isolated Pt adatom on Cu(111) under 1.5% biaxial compressive strain by transition-state theory on PBEsol with r²SCAN+rVV10's prefactor (remark: not checked against measurements; only a scale, as the barrier is under 3 kT) => jump rate per path along the easiest diffusion direction at 25 °C 3.6e+11 s⁻¹, jump rate per path along the easiest diffusion direction at 100 °C 5.1e+11 s⁻¹, jump rate per path along the easiest diffusion direction at 250 °C 7.3e+11 s⁻¹, jump rate per path along the easiest diffusion direction at 400 °C 9e+11 s⁻¹
a single Sn adatom on Pt(111) by transition-state theory on RPBE with r²SCAN+rVV10's prefactor (remark: the same calculation in r2SCAN+rVV10 missed its lab check on barriers) => jump rate per path along the easiest diffusion direction at 25 °C 3.4e+09 s⁻¹, jump rate per path along the easiest diffusion direction at 100 °C 1.2e+10 s⁻¹, jump rate per path along the easiest diffusion direction at 250 °C 5e+10 s⁻¹
single H adatom on the Zr(0001) surface by transition-state theory on PBEsol (remark: the same calculation in r2SCAN+rVV10 missed its lab check on barriers) => jump rate per path along the easiest diffusion direction at 25 °C 1.6e+08 s⁻¹, jump rate per path along the easiest diffusion direction at 100 °C 1.6e+09 s⁻¹, jump rate per path along the easiest diffusion direction at 250 °C 2.4e+10 s⁻¹, jump rate per path along the easiest diffusion direction at 400 °C 1.1e+11 s⁻¹
lone Ta ad-atom directly on RuAl(110), with no layer in between by transition-state theory on r²SCAN+rVV10 with rev-vdW-DF2's prefactor (remark: this method missed its lab check on barriers; the program warned about an electronic state; the slab's magnetism may be an artefact) => jump rate per path along the easiest diffusion direction at 25 °C 1.6e-17 s⁻¹, jump rate per path along the easiest diffusion direction at 100 °C 1.2e-11 s⁻¹, jump rate per path along the easiest diffusion direction at 250 °C 5.8e-05 s⁻¹, jump rate per path along the easiest diffusion direction at 400 °C 0.30 s⁻¹
isolated Ru adatom on Ag(111) under 1.5% biaxial compressive strain by transition-state theory on RPBE with r²SCAN+rVV10's prefactor (remark: not checked against measurements; only a scale, as the barrier is under 3 kT) => jump rate per path along the easiest diffusion direction at 25 °C 1e+12 s⁻¹, jump rate per path along the easiest diffusion direction at 100 °C 1.1e+12 s⁻¹, jump rate per path along the easiest diffusion direction at 250 °C 1.3e+12 s⁻¹, jump rate per path along the easiest diffusion direction at 400 °C 1.3e+12 s⁻¹
Ni/Ni(2 ML)/Ru(0001) (single adatom, pseudomorphic film) by transition-state theory on r²SCAN+rVV10 (remark: not checked against measurements; a lower route may have been missed; it's partly embedded in the top layer; the added element's arrangement is assumed; the prefactor is assumed, and may be tenfold off) => jump rate per path along the easiest diffusion direction at 25 °C 1.5e+09 s⁻¹, jump rate per path along the easiest diffusion direction at 100 °C 1e+10 s⁻¹, jump rate per path along the easiest diffusion direction at 250 °C 9.5e+10 s⁻¹, jump rate per path along the easiest diffusion direction at 400 °C 3.5e+11 s⁻¹
a single Ni adatom on Au(111) by transition-state theory on PBEsol with r²SCAN+rVV10's prefactor (remark: the same calculation in r2SCAN+rVV10 missed its lab check on barriers; only a scale, as the barrier is under 3 kT) => jump rate per path along the easiest diffusion direction at 400 °C 2.2e+11 s⁻¹
single Mo adatom on the Nb(100) surface by transition-state theory on RPBE with r²SCAN+rVV10's prefactor (remark: the same calculation in r2SCAN+rVV10 missed its lab check on barriers; the saddle is unconfirmed) => jump rate per path along the easiest diffusion direction at 25 °C 7e-09 s⁻¹, jump rate per path along the easiest diffusion direction at 100 °C 0.00011 s⁻¹
single Nb adatom on the Re(0001) surface by transition-state theory on r²SCAN+rVV10 (remark: this method missed its lab check on barriers) => jump rate per path along the easiest diffusion direction at 25 °C 7.2e+08 s⁻¹, jump rate per path along the easiest diffusion direction at 100 °C 3.7e+09 s⁻¹, jump rate per path along the easiest diffusion direction at 250 °C 2.3e+10 s⁻¹, jump rate per path along the easiest diffusion direction at 400 °C 6.5e+10 s⁻¹
lone P ad-atom directly on ZrN(100), with no layer in between by transition-state theory on rev-vdW-DF2 with r²SCAN+rVV10's prefactor (remark: the same calculation in r2SCAN+rVV10 missed its lab check on barriers; the program warned about an electronic state) => jump rate per path along the easiest diffusion direction at 25 °C 4.8e-11 s⁻¹, jump rate per path along the easiest diffusion direction at 100 °C 2.2e-06 s⁻¹, jump rate per path along the easiest diffusion direction at 250 °C 0.46 s⁻¹, jump rate per path along the easiest diffusion direction at 400 °C 410 s⁻¹
single Sn adatom on the Ni(100) surface by transition-state theory on RPBE (remark: the same calculation in r2SCAN+rVV10 missed its lab check on barriers) => jump rate per path along the easiest diffusion direction at 25 °C 57000 s⁻¹, jump rate per path along the easiest diffusion direction at 100 °C 1.9e+06 s⁻¹, jump rate per path along the easiest diffusion direction at 250 °C 1e+08 s⁻¹, jump rate per path along the easiest diffusion direction at 400 °C 9.2e+08 s⁻¹
single In adatom on θ-TaN(0001) carrying a complete NH layer on the next N sites by transition-state theory on rev-vdW-DF2 (remark: the same calculation in r2SCAN+rVV10 missed its lab check on barriers; an idealized termination; only a scale, as the barrier is under 3 kT) => jump rate per path along the easiest diffusion direction at 250 °C 2.2e+11 s⁻¹, jump rate per path along the easiest diffusion direction at 400 °C 3.6e+11 s⁻¹
O single adatom on wurtzite-structure ZnO (101̄0), no adsorbates by transition-state theory on HSE06//r²SCAN+rVV10 with r²SCAN+rVV10's prefactor (remark: the same calculation in r2SCAN+rVV10 missed its lab check on barriers; assumes that the spin changes freely along the path; the prefactor is assumed, and may be tenfold off) => jump rate per path along the easiest diffusion direction at 25 °C 6.5 s⁻¹, jump rate per path along the easiest diffusion direction at 100 °C 2400 s⁻¹, jump rate per path along the easiest diffusion direction at 250 °C 2.1e+06 s⁻¹, jump rate per path along the easiest diffusion direction at 400 °C 9.3e+07 s⁻¹
lone Hf ad-atom directly on TiC(100), with no layer in between by transition-state theory on r²SCAN+rVV10 (remark: this method missed its lab check on barriers) => jump rate per path along the easiest diffusion direction at 25 °C 180 s⁻¹, jump rate per path along the easiest diffusion direction at 100 °C 25000 s⁻¹, jump rate per path along the easiest diffusion direction at 250 °C 7e+06 s⁻¹, jump rate per path along the easiest diffusion direction at 400 °C 1.6e+08 s⁻¹
a single Mg adatom on Pd(111) by transition-state theory on r²SCAN+rVV10 with PBEsol's prefactor (remark: this method missed its lab check on barriers; the slab's magnetism may be an artefact; only a scale, as the barrier is under 3 kT) => jump rate per path along the easiest diffusion direction at 100 °C 1.8e+11 s⁻¹, jump rate per path along the easiest diffusion direction at 250 °C 4e+11 s⁻¹, jump rate per path along the easiest diffusion direction at 400 °C 6.3e+11 s⁻¹
lone Nb ad-atom directly on MgO(100), with no layer in between by transition-state theory on r²SCAN+rVV10 (remark: this method missed its lab check on barriers) => jump rate per path along the easiest diffusion direction at 25 °C 360 s⁻¹, jump rate per path along the easiest diffusion direction at 100 °C 27000 s⁻¹, jump rate per path along the easiest diffusion direction at 250 °C 3.7e+06 s⁻¹, jump rate per path along the easiest diffusion direction at 400 °C 5.7e+07 s⁻¹
lone Cr ad-atom directly on NiAl(110), with no layer in between by transition-state theory on RPBE with r²SCAN+rVV10's prefactor (remark: the same calculation in r2SCAN+rVV10 missed its lab check on barriers) => jump rate per path along the easiest diffusion direction at 25 °C 1.6e+08 s⁻¹, jump rate per path along the easiest diffusion direction at 100 °C 1.2e+09 s⁻¹, jump rate per path along the easiest diffusion direction at 250 °C 1.1e+10 s⁻¹, jump rate per path along the easiest diffusion direction at 400 °C 4.1e+10 s⁻¹
a single Co adatom on Ta(110) with Ga in a quarter of its top layer by transition-state theory on RPBE with r²SCAN+rVV10's prefactor (remark: not checked against measurements; the added element's arrangement is assumed) => jump rate per path along the easiest diffusion direction at 25 °C 0.0012 s⁻¹, jump rate per path along the easiest diffusion direction at 100 °C 1.8 s⁻¹, jump rate per path along the easiest diffusion direction at 250 °C 7300 s⁻¹, jump rate per path along the easiest diffusion direction at 400 °C 730000 s⁻¹
single S adatom on the Ti(0001) surface by transition-state theory on RPBE (remark: the same calculation in r2SCAN+rVV10 missed its lab check on barriers; the prefactor is assumed, and may be tenfold off; only a scale, as the barrier is under 3 kT) => jump rate per path along the easiest diffusion direction at 400 °C 8.2e+11 s⁻¹
single Au adatom on the Zn(0001) surface by transition-state theory on RPBE with r²SCAN+rVV10's prefactor (remark: the same calculation in r2SCAN+rVV10 missed its lab check on barriers; only a scale, as the barrier is under 3 kT) => jump rate per path along the easiest diffusion direction at 250 °C 9.7e+10 s⁻¹, jump rate per path along the easiest diffusion direction at 400 °C 1.7e+11 s⁻¹
a single Co adatom on monolayer MoSe2 by transition-state theory on r²SCAN+rVV10 (remark: this method missed its lab check on barriers; assumes that the spin changes freely along the path) => jump rate per path along the easiest diffusion direction at 25 °C 130 s⁻¹, jump rate per path along the easiest diffusion direction at 100 °C 25000 s⁻¹, jump rate per path along the easiest diffusion direction at 250 °C 1.1e+07 s⁻¹, jump rate per path along the easiest diffusion direction at 400 °C 3.1e+08 s⁻¹
single Ga atom adsorbed on monolayer 1T-SnS₂ by transition-state theory on r²SCAN+rVV10 (remark: this method missed its lab check on barriers; may depend on the cell and k-mesh) => jump rate per path along the easiest diffusion direction at 25 °C 6.7e+09 s⁻¹, jump rate per path along the easiest diffusion direction at 100 °C 2e+10 s⁻¹, jump rate per path along the easiest diffusion direction at 250 °C 7.1e+10 s⁻¹
P/β-Mo₂N(001) (single adatom, clean surface) by transition-state theory on r²SCAN+rVV10 with rev-vdW-DF2's prefactor (remark: this method missed its lab check on barriers; the slab's magnetism may be an artefact) => jump rate per path along the easiest diffusion direction at 25 °C 2.3e-26 s⁻¹, jump rate per path along the easiest diffusion direction at 100 °C 1.2e-18 s⁻¹, jump rate per path along the easiest diffusion direction at 250 °C 7.8e-10 s⁻¹, jump rate per path along the easiest diffusion direction at 400 °C 5.9e-05 s⁻¹